DFT results

With SevenNet-0 (machine-learned potential), we obtain for monoclinic AlLa₂O₆Y [P2₁] a G_VRH of 47.60 GPa, a polycrystalline Young's modulus (Hill) of 123.9 GPa, a highest Gamma-point phonon wavenumber of the calculated cell of 698.3 1/cm, a mixing enthalpy with respect to Cmc21 La₃AlO₆ and Cmc21 Y₃AlO₆ of 2.731 meV/atom, a Poisson's ratio from the Hill-averaged bulk and shear moduli of 0.301 and a polycrystalline longitudinal sound velocity of 5.601 km/s.

With GGA-PBEsol, we obtain for a neutral As vacancy in zinc-blende InAs [F-43m] (32-atom cell) an average outward movement of the atoms coordinating the defect site of -0.303 Å and a largest displacement magnitude among host-lattice atoms of 0.303 Å.

With GGA-PBEsol, we obtain for monoclinic O₃SiZn [C2/m] a calculated electronic band gap of 2.87 eV.

With HSE06@PBE, we obtain for a neutral O vacancy (site 2 of 5) in triclinic As₃H₅O₁₀ [P1̄] (36-atom supercell) a calculated widest gap in the density of states around E_F of 5.686 eV and a calculated energy of the lowest unoccupied state relative to the highest occupied state of 5.686 eV.

With r²SCAN, we obtain for monoclinic CN₂Ti₃(100) [C2/m] (9.0 Å thick) an average nearest-neighbor distance ⟨d_NN⟩ of 2.046 Å, a distance between the top and bottom atomic planes of the slab of 7.598 Å and a shortest interatomic distance of 1.986 Å.

With revTPSS, we obtain for orthorhombic MgO₄Sn₃ [Pmm2] a calculated electronic band gap of 0.35 eV.

With GGA-PBE, we obtain for monoclinic ordered In₀.₅Ga₀.₅N [Cm] (remark: doubtful: it includes the strain energy of another functional's geometry) an E_f of -0.10 eV per atom.

Calculations on the (110) surface of zinc-blende GaP [F-43m] (9.6 Å film) with RPBE yield a specific surface energy of 0.63 J m⁻². In the lab, the (110) surface of GaP (F-43m) shows a surface energy of 1.5 J/m² (single crystal, (110) face, indentation bend fracture).

Calculations on a (001) slab of Al₄Cu (thickness ≈ 12 Å, indexed as {311} in the underlying cubic cell, Sn substituted for the outermost Al) with PBE+D3(BJ) (remark: doubtful) yield a DOS near E_F (about ±0.2 eV) of 0.289 states/eV per atom.

Calculations on tetragonal CSi₃ [P4̄m2] (with +1.2% equibiaxial strain applied parallel to (001)) with GGA-PBEsol yield a cell parameter a of 3.454 Å and a lattice constant c of 4.966 Å.

Calculations on Bi substituting for Si (site 2 of 5) in monoclinic ordered Ge₀.₅Si₂.₅N₄ [Pm] (substitution level 1/10) with GGA-PBEsol yield a cell parameter a of 7.788 Å, a b-axis lattice constant of 3.012 Å, an average distance from the dopant site to its 4 nearest neighbors of 2.119 Å and a relative change in volume per atom of 5.127 %.

Calculations on rock-salt NSc(001) [Fm3̄m] (9.0 Å thick) with GGA-PBE (remark: doubtful: the gap is so narrow that the bands may be crossed or inverted) yield a calculated electronic band gap of 0.08 eV. Experiment gives bulk NSc (Fm-3m) a band gap of 0.9 eV.

Calculations on Pb substituting for Sb in rhombohedral BiSbSeTe₂ [R3m] (substitution level 1/7) with r²SCAN+rVV10 (remark: doubtful: it includes the strain energy of another functional's geometry) yield an energy of substitution of -0.27 eV.

With GGA-PBE, we obtain for rhombohedral CdPbTe₂(101̄0) [R3̄m] (6.5 Å thick) an E_vac − E_CBM of 4.10 eV.

Calculations on rhombohedral HfN₈PbSi₄ [R3m] with AM05 yield a mean atomic volume of 10.5 Å^3/atom.

With GGA-PBEsol, we obtain for a two-dimensional crystal of MoS₆TaW a work function φ of 5.76 eV.